Computed values

According to PET-OMat-S+D3(BJ) (machine-learned potential), AlN (F4̄3m) has a longitudinal sound velocity vl (polycrystalline) of 10.61 km s⁻¹, a transverse elastic wave velocity in the polycrystal of 6.234 km s⁻¹ and a Debye temperature (elastic) of 941.4 K. In experiments on AlN (P63mc), the longitudinal speed of sound is 10400 m/s (single crystal, thickness extensional mode) and the Debye temperature is 950 K. In experiments on AlN (wurtzite, P63mc), the transverse speed of sound is 6333 m/s. At the GGA-PBE level, zincblende GeC (F4̄3m) shows a longitudinal sound velocity vl (polycrystalline) of 7.989 km s⁻¹, a transverse elastic wave velocity in the polycrystal of 5.059 km s⁻¹ and a Debye temperature (elastic) of 719.5 K. According to SevenNet-0 (machine-learned potential), cubic antiperovskite Ca₃GeO has a longitudinal sound velocity vl (polycrystalline) of 5.602 km s⁻¹, a transverse elastic wave velocity in the polycrystal of 3.181 km s⁻¹ and a Debye temperature (elastic) of 379.9 K. According to SevenNet-0 (machine-learned potential), InAlGaN₃ (Cc) has a longitudinal sound velocity vl (polycrystalline) of 7.045 km s⁻¹, a transverse elastic wave velocity in the polycrystal of 3.849 km s⁻¹ and a Debye temperature (elastic) of 549.7 K.